r2SCAN ΔSCF on r2SCAN+rVV10 geometries predicts that a Hf atom (bonded to 4 F, and to 2 O of the surface) of intact adsorbed HfF4 on (-111)-oriented monoclinic HfO2 after surface hydroxylation (2.3 × 10¹⁴ terminal and 2.3 × 10¹⁴ bridging OH groups/cm²) (adsorbed at an areal density of 0.76/nm²) (remark: its lab check passed, but had no case like this; its calibration, in a metal, may not carry over; less sure for a transition metal in a compound) has a BE(Hf 4f7/2) relative to E_vac of the surface prior to adsorption (single-line experimental calibration) of 22.31 eV.